Computed values

With DFT-r2SCAN, we obtain for Zr-site Mo in zircon (ZrSiO4) (remark: the spin is unsure) a number of unpaired electrons (q = +2) of 0.0, a number of unpaired electrons (q = +1) of 1, a number of unpaired electrons (q = 0) of 2, a number of unpaired electrons (q = -1) of 3, a local magnetic moment on the Mo atom in charge state +1, within its PAW sphere of 0.87 μB and a local magnetic moment on the Mo atom in charge state 0, within its PAW sphere of 1.73 μB.
With DFT-HSE06, we obtain for Al-site Na in zinc blende aluminum phosphide an off-centre displacement of the Na atom at charge +1 of 0.12 angstrom.